Task: estimate the r2SCAN+rVV10 result for the band of the antisymmetric Si-C stretch of CH3 bonded to Si (mixed with the rock of CH3 bonded to Si; 2 modes per cell) at the reacting site after the step N-H* + SiMe3(NMe2) → N-SiMe3* + HNMe2 on Si(100)-(2×1), with one NH2 and one H on each dimer, and every NH2 on the same side of the row (1.2 nm² cell) (remark: the product may have lower forms).
Answer: average length of the stretching bonds 1.870 angstrom, Cartesian spring constant between the bonded atoms along the internuclear axis 14.6 eV/Å² and portion of the band attributable to the stated motion 51 %

Task: estimate the rev-vdW-DF2 result for the band of the O-H stretch of OH bonded to Si (3 modes per cell) at the reacting site before the step O-H* + HfCl4 → O-HfCl3* + HCl on α-cristobalite SiO2(101) with 4.9 single silanols per nm² (1.6 nm² cell).
Answer: average length of the stretching bonds 0.976 angstrom